First-principles data

rhombohedral W₂GaC (space group R3m), cell parameters taken from V₂GaC by LDA → N(E) within ~0.2 eV of EF 0.502 states/eV per atom, mean Fermi speed 4.443 10⁵ m/s
Sc4In2C (space group I4/mmm) by r2SCAN → N(E) within ~0.2 eV of EF 0.669 states/eV per atom
rhombohedral Mg₂In₃ (space group R3̄m) by HISS (remark: doubtful) → N(E) within ~0.2 eV of EF 0.357 states/eV per atom
trigonal Y₃As₂Bi (space group P3̄m1), -1.6% equibiaxial strain in (0001) by PBEsol → N(E) within ~0.2 eV of EF 0.268 states/eV per atom, strain energy Es 4.614 meV/atom, ⟨σ∥⟩ (tension positive) -1.788 GPa
rhombohedral CaPtAuIn (space group R3m), cell parameters taken from SrPtAuIn by HSE06 → N(E) within ~0.2 eV of EF 0.396 states/eV per atom, mean Fermi speed 8.590 10⁵ m/s
cubic NbCo₂Cu (space group Fm3̄m) by LDA → N(E) within ~0.2 eV of EF 0.393 states/eV per atom, mean Fermi speed 3.475 10⁵ m/s
rhombohedral Zr₂AlN (space group R3̄m) by LDA → N(E) within ~0.2 eV of EF 0.367 states/eV per atom, mean Fermi speed 4.497 10⁵ m/s
tetragonal AlRh₂NiC (space group P4/mmm) by HSE06 → N(E) within ~0.2 eV of EF 0.296 states/eV per atom, shear modulus (VRH average) 70.22 GPa, E_VRH 192.3 GPa, C11 453.7 GPa, C12 171.3 GPa, C13 149.0 GPa
cubic YScCu₂ (space group Fm3̄m) by vdW-DF3-opt2 → N(E) within ~0.2 eV of EF 0.630 states/eV per atom, mean Fermi speed 4.568 10⁵ m/s
tetragonal CdTi₂Mo (space group P4/mmm) by r2SCAN → N(E) within ~0.2 eV of EF 0.864 states/eV per atom, mean Fermi speed 3.060 10⁵ m/s, orientationally averaged unscreened plasma frequency 3.869 eV, in-plane Drude plasma frequency 3.898 eV, direction-averaged ρλ 12.54 10⁻¹⁶ Ω m², bulk resistivity × MFP, basal plane 12.30 10⁻¹⁶ Ω m²
orthorhombic MoVB₄ (space group Immm) by r2SCAN → N(E) within ~0.2 eV of EF 0.415 states/eV per atom, orientationally averaged unscreened plasma frequency 6.286 eV, direction-averaged ρλ 7.160 10⁻¹⁶ Ω m²
monoclinic TaMoGe₂Si₂ (space group C2/m) by optB88-vdW → N(E) within ~0.2 eV of EF 0.294 states/eV per atom